DFT results

When a suspended (110)-oriented film, 0.21 nm in thickness, of platinum dialuminide [#225] (1-atomic-layer slab, [1-10] transport direction, 300 K) is calculated with RPBE on rescaled r2SCAN geometries (remark: not checked against measurements), the ballistic conductance divided by width (Gb/W) is 3.27 G₀/nm, the area-specific ballistic conductance G_bal/A is 1.20 ×10¹⁵ S/m², the ratio of ballistic conductance per cross-sectional area to that of the bulk is 1.39 and the electrical conductivity normalized to the bulk value for the same constant relaxation time is 1.28.
When a free-standing 1.32 nm thick (100) film of TaN [Fm-3m] (6 atomic layers, 300 K, current along [001]) is calculated with PBEsol on rescaled r2SCAN geometries (remark: not checked against measurements), the ballistic conductance per unit width for a Fermi level shift of -0.2 eV is 18.0 G₀/nm, the ballistic conductance per unit width for a Fermi level shift of -0.1 eV is 17.0 G₀/nm, the ballistic conductance per unit width for a Fermi level shift of +0.1 eV is 16.9 G₀/nm and the ballistic conductance per unit width for a Fermi level shift of +0.2 eV is 16.8 G₀/nm.
When a suspended (001)-oriented film, 1.42 nm in thickness, of intermetallic Os2Al3 [#139] (10-atomic-layer slab, both surfaces Al-terminated, unrelaxed spacing of 1.26 Å to the subsurface Os layer, T = 300 K, transport along [110]) is calculated with PBEsol on rescaled r2SCAN geometries (remark: not checked against measurements), the ballistic conductance per unit width for a Fermi level shift of -0.2 eV is 12.7 G₀/nm, the ballistic conductance per unit width for a Fermi level shift of -0.1 eV is 10.4 G₀/nm, the ballistic conductance per unit width for a Fermi level shift of +0.1 eV is 8.47 G₀/nm and the ballistic conductance per unit width for a Fermi level shift of +0.2 eV is 7.76 G₀/nm.
We ran PBEsol on rescaled r2SCAN geometries on a suspended (110)-oriented film, 1.86 nm in thickness, of ruthenium monosilicide [#221] (9-atomic-layer film with current flowing along [001] at 300 K) (remark: not checked against measurements) and found that its ballistic conductance divided by width (Gb/W) is 16.3 G₀/nm, its area-specific ballistic conductance G_bal/A is 0.682 ×10¹⁵ S/m², its ratio of ballistic conductance per cross-sectional area to that of the bulk is 1.50 and its electrical conductivity normalized to the bulk value for the same constant relaxation time is 1.07.